First-principles data

amorphous In-Ga oxide (In:Ga = 1:5), O atom (bonded to 1 In and 2 Ga at 1.83 to 2.10 Å), defect-free, quenched sample 5
functional: r²SCAN
remark: such values missed their lab check; a learned potential made the glass
quadrupole coupling C_Q of ¹⁷O: 5.10 MHz
field-gradient asymmetry η: 0.33

amorphous In-Ga-Zn oxide (In:Ga:Zn = 2:1:3), O atom (bonded to 1 Ga and 3 Zn; 3.25 Å from the defect) at an O vacancy holding one H (charge +1; as H on metal; the missing O was bonded to 3 In; nearest metals In at 2.1 Å, In at 2.2 Å, In at 2.6 Å, Ga at 2.7 Å and Ga at 3.2 Å)
functional: LAK on r2SCAN geometries
remark: such values missed their lab check; a learned potential made the glass; the sign means little, as η is near 1
quadrupole coupling C_Q of ¹⁷O: 1.29 MHz

amorphous GaZnO_x (Ga/Zn = 2/1), O atom (bonded to 1 Ga and 2 Zn; 2.87 Å from the defect) at an O vacancy (charge 0; the missing O was bonded to 2 Ga and 2 Zn; nearest metals Ga at 1.6 Å, Ga at 1.8 Å, Zn at 2.5 Å, Zn at 2.6 Å and Zn at 2.8 Å)
functional: HSE06 on r2SCAN geometries
remark: such values missed their lab check; a learned potential made the glass
quadrupole coupling C_Q of ¹⁷O: 5.50 MHz

a-In–Ga–Zn–O with cation ratio In:Ga:Zn = 3:2:1, O atom (bonded to 3 In and 1 Zn; 2.86 Å from the defect) at an O vacancy holding one H (charge +1; as H on metal; the missing O was bonded to 2 In, 1 Ga and 1 Zn; nearest metals In at 2.0 Å, In at 2.1 Å, Ga at 2.7 Å, Zn at 2.9 Å and Zn at 3.0 Å)
functional: HSE06 on r2SCAN geometries
remark: such values missed their lab check; a learned potential made the glass; the sign means little, as η is near 1
quadrupole coupling C_Q of ¹⁷O: 3.27 MHz

amorphous InGaZnO4 (cooled at 3 K/ps), O atom (bonded to 1 In, 1 Ga and 1 Zn; 3.03 Å from the defect) at interstitial H (charge -1; as a hydroxyl; nearest metals Ga at 2.4 Å, Ga at 2.4 Å, Zn at 2.6 Å, Ga at 3.2 Å and Ga at 3.3 Å)
functional: HSE06 on r2SCAN geometries
remark: such values missed their lab check; a learned potential made the glass; it may ionize in a larger cell; metals trap two of the electrons, and in HSE06 such forms are almost never as stable as charge +1
quadrupole coupling C_Q of ¹⁷O: 5.28 MHz

amorphous GaZnO_x (Ga/Zn = 5/1), O atom (bonded to 2 Ga at 1.75 to 1.78 Å), quenched structure 5, no defects
functional: r²SCAN
remark: such values missed their lab check; a learned potential made the glass
quadrupole coupling C_Q of ¹⁷O: 5.11 MHz
field-gradient asymmetry η: 0.69

a-In–Ga–Zn–O with cation ratio In:Ga:Zn = 1:3:6, O atom (bonded to 4 Zn; 3.28 Å from the defect) at an O vacancy with one H 2.4 Å away (charge -1; as H on metal; the missing O was bonded to 2 In, 1 Ga and 1 Zn; the metals nearest to the vacant site are In at 1.7 Å, Ga at 1.9 Å, Zn at 2.3 Å, In at 2.6 Å and Zn at 3.4 Å)
functional: HSE06 on r2SCAN geometries
remark: such values missed their lab check; a learned potential made the glass; it may ionize in a larger cell; metals trap two of the electrons, and in HSE06 such forms are almost never as stable as charge +1
quadrupole coupling C_Q of ¹⁷O: -1.91 MHz

amorphous Ga-Zn oxide (Ga:Zn = 1:5), O atom (bonded to 2 Ga and 1 Zn; 3.30 Å from the defect) at interstitial H (charge +1; as a hydroxyl; nearest metals Zn at 2.4 Å, Ga at 2.5 Å, Zn at 2.6 Å, Ga at 2.6 Å and Zn at 2.8 Å)
functional: r²SCAN
remark: such values missed their lab check; a learned potential made the glass
quadrupole coupling C_Q of ¹⁷O: 5.53 MHz
field-gradient asymmetry η: 0.81